Formula  System  Theory  Remark  Hill average of the bulk modulus, K_H [GPa]  G_VRH [GPa]
polar Pca2₁ phase of Hf₀.₅Zr₀.₅O₂ with 18.8 cat.% Ti  fully relaxed, single Hf₁₃Zr₁₃Ti₆O₆₄ SQS  PBEsol  not checked against measurements; uncertain, as one strain is very soft  151  93
polar orthorhombic (Pca21) HfO2 with Si on 3.12% of the cation sites and Ti on 3.12% of the cation sites  stress-free, one quasi-random Hf30SiTiO64 cell  r2SCAN+rVV10  not checked against measurements  190  105
polar orthorhombic (Pca2_1) Hf₀.₅Zr₀.₅O₂, Al on 3.12% of cation sites, Sc on 3.12% of cation sites, compensating O vacancies on 1.56% of O sites  fully relaxed, single Hf₁₅Zr₁₅AlScO₆₃ SQS  r²SCAN  not checked against measurements  199  100
polar orthorhombic (Pca21) HfO2 with Sc on 12.5% of the cation sites and F on 6.25% of the anion sites  stress-free, one quasi-random Hf28Sc4O60F4 cell  HSE06  not checked against measurements  207  111
Hf₀.₅Zr₀.₅O₂ (polar orthorhombic, No. 29) doped with La and Ta on 12.5% and 12.5% of the cation sites respectively  fully relaxed, single Hf₁₂Zr₁₂La₄Ta₄O₆₄ SQS  LDA  not checked against measurements; uncertain, as one strain is very soft  182  84
polar orthorhombic (Pca21) HfO2 with Al on 3.12% of the cation sites and Ta on 3.12% of the cation sites  stress-free, one quasi-random Hf30AlTaO64 cell  r2SCAN+rVV10  not checked against measurements  219  117
polar orthorhombic (Pca2_1) HfO₂, Si on 6.25% of cation sites, uncompensated O vacancies on 1.56% of O sites  fully relaxed, single Hf₃₀Si₂O₆₃ SQS  r2SCAN+rVV10  not checked against measurements  204  99
Hf₀.₅Zr₀.₅O₂ in the tetragonal P42/nmc structure with Cr replacing 12.5% of the cations, charge-balanced by vacancies on 3.12% of the O sites  fully relaxed, single Hf₁₄Zr₁₄Cr₄O₆₂ SQS  r2SCAN+rVV10  not checked against measurements; the tetragonal cell is distorted, and is tetragonal only on average  205  77
polar orthorhombic (Pca2_1) Hf₀.₅Zr₀.₅O₂, Si on 6.25% of cation sites, uncompensated O vacancies on 3.12% of O sites  fully relaxed, single Hf₁₅Zr₁₅Si₂O₆₂ SQS  LDA  not checked against measurements; uncertain, as one strain is very soft  211  86
Ce:ZrO₂ in the monoclinic P21/c structure at 6.25% cation substitution, the dopants filling consecutive adjacent cation planes normal to the polar phase's c axis  σ = 0, Zr₃₀Ce₂O₆₄ supercell  r2SCAN+rVV10  not checked against measurements  156  88
vacancy-compensated ZrO₂:Sr (space group Pca21, 6.25 at.% Sr on a cation basis, 3.12% of O sites empty, dopants filling neighboring cation planes ⊥ c in turn)  σ = 0, Zr₃₀Sr₂O₆₂ supercell  r2SCAN+rVV10  not checked against measurements  199  90
ZrO₂ (polar orthorhombic, No. 29) doped with Ge and Ti on 3.12% and 3.12% of the cation sites respectively  fully relaxed, single Zr₃₀GeTiO₆₄ SQS  LDA  not checked against measurements  207  103
polar orthorhombic (Pca21) Hf0.75Zr0.25O2 with uncompensated vacancies on 1.56% of the O sites  stress-free, one quasi-random Hf24Zr8O63 cell  r²SCAN  not checked against measurements  214  114
monoclinic P21/c ZrO₂ doped with 18.8% Ti on the cation sites  fully relaxed, single Zr₂₆Ti₆O₆₄ SQS  r2SCAN+rVV10  not checked against measurements  159  82
monoclinic (P21/c) Hf0.5Zr0.5O2 with Y on 6.25% of the cation sites, Ce on 3.12% of the cation sites and compensating vacancies on 1.56% of the O sites  stress-free, one quasi-random Zr15Hf14Y2CeO63 cell  r2SCAN+rVV10  not checked against measurements  176  88
La-doped, O-deficient Pca2_1 ZrO₂ with La on 6.25% of cation sites and O vacancies on 1.56% (charge-compensating) plus 1.56% (uncompensated) of the O sites  fully relaxed, single Zr₃₀La₂O₆₂ SQS  r2SCAN+rVV10  not checked against measurements; the gap is narrow, which makes responses unsure  193  97